Task: estimate the r²SCAN+rVV10 result for a free-standing rutile (P42/mnm) SnO₂(101) slab with 3 cation layers (nothing adsorbed on either face) (remark: this method missed its lab check).
Answer: cation layer 1–2 spacing change vs. bulk (layer 1 at surface, avg. of both sides) -1.3 %

Q: What does r²SCAN+rVV10 give for a free-standing (100) film of 6 cation layers cut from cubic (Fm-3m) ZrO2 (with 1 H2O taken up on each face per 26 Å² cell) (remark: not checked against measurements; the film left that phase as it relaxed, and what it became depends on the search)?
A: The cation layer 1–2 spacing change vs. bulk (layer 1 at surface, avg. of both sides) is 3.5 %, the cation layer 2–3 spacing change vs. bulk (layer 1 at surface, avg. of both sides) is 4.0 % and the cation layer 3–4 spacing change vs. bulk (layer 1 at surface, avg. of both sides) is 3.9 %.

Q: What does r²SCAN+rVV10 give for an unsupported (110) nanosheet comprising 6 cationic layers of t-HfO₂ (P42/nmc) (planes indexed using lattice constants 3.6, 3.6, 5.2 Å, after adsorption of 1 NH₃ on each face of the 26 Å² cell) (remark: not checked against measurements; it may have no barrier to the lower form; only metastable)?
A: The cation layer 1–2 spacing change vs. bulk (layer 1 at surface, avg. of both sides) is 1.5 %, the cation layer 2–3 spacing change vs. bulk (layer 1 at surface, avg. of both sides) is -0.6 % and the cation layer 3–4 spacing change vs. bulk (layer 1 at surface, avg. of both sides) is 1.4 %.

Q: What does r²SCAN+rVV10 give for a (0001) slab in vacuum with 6 cation layers cleaved from bulk wurtzite GaN (space group P6_3mc) (2×2 surface unit cell (35 Å²) with 3 each of OH⁻ and H⁺ adsorbed on the positive and negative sides, respectively) (remark: not checked against measurements)?
A: The cation layer 1–2 spacing change vs. bulk (layer 1 at the positive polar face) is 8.4 %, the cation layer 2–3 spacing change vs. bulk (layer 1 at the positive polar face) is -0.3 % and the cation layer 3–4 spacing change vs. bulk (layer 1 at the positive polar face) is 0.0 %.

Q: What does r²SCAN+rVV10 give for a free-standing (100) film of 6 cation layers cut from non-polar orthorhombic (Pbcn) Hf0.5Zr0.5O2 (indexed on a 4.9 × 5.7 × 5.2 Å cell, Hf and Zr in alternate planes, at -3% biaxial strain, bare) (remark: this method missed its lab check; it may have no barrier to the lower form; only metastable)?
A: The deviation of the cation interplanar spacing d_1,2 from its bulk value (planes indexed from the higher-vacuum-level surface) is 7.0 %, the deviation of the cation interplanar spacing d_2,3 from its bulk value (planes indexed from the higher-vacuum-level surface) is -0.4 %, the deviation of the cation interplanar spacing d_3,4 from its bulk value (planes indexed from the higher-vacuum-level surface) is -0.2 %, the deviation of the cation interplanar spacing d_4,5 from its bulk value (planes indexed from the higher-vacuum-level surface) is 4.0 % and the deviation of the cation interplanar spacing d_5,6 from its bulk value (planes indexed from the higher-vacuum-level surface) is -12.2 %.